DFT-HSE06 run on orthorhombic Mo₃In (Cmmm) finished: computed bandgap = 0.00 eV